DFT results

the gas-phase TS for protolytic formation of Zr(NH2NH)Cl3 from ZrCl4 and N2H4 with release of HCl (on the singlet surface) was studied in ωB97X-D3(BJ), where its bond-forming H···Cl distance equals 1.29 Å and its Mayer bond order of the forming H-Cl bond equals 0.92.